First-principles data

- Ta4NbWC3 [P3m1]: MACE-MPA-0 (machine-learned potential) shear modulus (Hill average) 104.0 GPa, Young's modulus (Hill average) 275.6 GPa, elastic constant C11 438.6 GPa, elastic constant C12 162.6 GPa, elastic constant C13 172.3 GPa, elastic constant C33 480.7 GPa
- trigonal RbMgSbBr₆ [P312]: PET-OMat-S (machine-learned potential) shear modulus (Hill average) 4.70 GPa, Young's modulus (Hill average) 12.44 GPa, elastic constant C11 24.77 GPa, elastic constant C12 13.06 GPa, elastic constant C13 7.75 GPa, elastic constant C33 11.04 GPa